Computed values

compound; space group; system; method; remark; result
BiIn2IrO8; Cmmm; -; PBEsol; not the ground state; "longitudinal speed of sound in a polycrystal 5.452 km/s; transverse speed of sound in a polycrystal 2.775 km/s; elastic Debye temperature 396.5 K"
SiW; P4/nmm; (110) surface, 11.2 Å slab; LDA; -; work function 4.8 eV
TiPd5Sb; P4/mmm; neutral Pd-on-Sb antisite, 28-atom cell; r²SCAN+D3(BJ); -; density of states within about 0.4 eV of the Fermi level 0.268 states/eV per atom
As3Hf4Mg4Sb; Amm2; -; PET-OMat-S (machine-learned potential); -; "transverse speed of sound in a polycrystal 2.005 km/s; elastic Debye temperature 241.6 K"
TaCo2; Fd-3m; -; LDA; -; "density of states within about 0.4 eV of the Fermi level 1.430 states/eV per atom; largest spin moment on one atom 0.005 μB"
Al3N2P; Cm; neutral P vacancy defect (Vac_P) (site 2 of 2), supercell size: 36 atoms; r2SCAN; -; "mean outward shift of the defect site's first shell of neighbours -0.222 Å; largest shift of a host atom 0.357 Å"
AsBa4Cu4P2Sb; Imm2; -; PET-MAD-S 1.6 (machine-learned potential); -; "shear modulus (Hill average) 32.50 GPa; Young's modulus (Hill average) 81.40 GPa; highest zone-centre vibration of the computed cell 239.2 cm⁻¹; energy of mixing from Ba2Cu2PAs and Ba2Cu2PSb in the P-6m2 structure 2.250 meV/atom; Poisson's ratio (Hill average) 0.253; longitudinal speed of sound in a polycrystal 4.107 km/s"
Nb7Ta; I4/mmm; (100) surface, 6.9 Å slab; r2SCAN; -; work function 4.7 eV
BGO (Bi4Ge3O12); -; Se dopant on a Bi site (Se_Bi), substituted fraction x = 1/8; rev-vdW-DF2; doubtful: it includes the strain energy of another functional's geometry; substitution energy 4.5 eV
Pd12CuSb3; P4/mmm; neutral Sb-on-Pd antisite (site 4 of 5), 32-atom cell; r²SCAN+SOC; -; density of states within about 0.4 eV of the Fermi level 0.456 states/eV per atom
AlRu4Ti3; Pmmm; neutral Ti vacancy defect (Vac_Ti) (14-fold site), supercell size: 32 atoms; PBEsol; -; density of states within about 0.4 eV of the Fermi level 0.585 states/eV per atom
Ni2O8SrV2; R-3; F dopant on an O site (F_O) (4-fold site), substituted fraction x = 1/32; PBEsol; -; "calculated widest gap near the Fermi level 0.922 eV; calculated gap between filled and empty levels 0.000 eV"
Sr2Rh3AgSb4; P-4m2; neutral Rh-on-Sb antisite (site 2 of 3), 30-atom cell; PBEsol; -; density of states within about 0.4 eV of the Fermi level 0.640 states/eV per atom
CSi5Sn2; Pm; -; N12; -; volume 20 Å³ per atom
Li4CaSb2; R-3m; -; HSE06; -; "lattice constant a 4.652 Å; lattice constant c 24.31 Å; density 3.405 g/cm³; mean distance to the nearest neighbour 2.815 Å; shortest distance between two atoms 2.691 Å"
MoTaV; P4/nmm; -; r2SCAN; -; formation energy -0.1 eV per atom
NTa; I41md; (110) surface, 5.1 Å slab; HSE06; -; electron affinity 2.5 eV
Ge3Se4; C2/m; (110) surface, 10.7 Å film; HSE06; -; density of states within about 0.2 eV of the Fermi level 0.136 states/eV per atom
Bi3S6Sc; P21/m; (010) surface, 7.7 Å slab; r2SCAN; doubtful: it includes the strain energy of another functional's geometry; surface energy 0.3 J/m²
Al5Ga; P-3m1; neutral Al-on-Ga antisite defect (Al_Ga), 24-atom host supercell, Ga-rich regime; MACE-MPA-0 (machine-learned potential); -; formation energy 0.0 eV
Ba3NiO9Ru2; P-3m1; -; PBEsol+SOC; "not the ground state; doubtful: the moment doesn't fit the electron count, so bands are partly filled on this k-mesh"; "largest spin moment on one atom 1.730 μB; largest orbital moment on one atom, in size 0.143 μB"
Co2TaTi; P4/mmm; neutral Ti-on-Ta antisite defect (Ti_Ta), 32-atom supercell, referenced to the pure elements; MACE-MPA-0 (machine-learned potential); -; formation energy -0.3 eV
KLaNaO5Ta; P4/nmm; Mo dopant on a Ta site (Mo_Ta), substituted fraction x = 1/4; vdW-DF; -; "net spin moment of the cell 1 μB; largest spin moment on one atom 0.730 μB"
HfTa2Si2; P4/mbm; -; r2SCAN; -; volume 16 Å³ per atom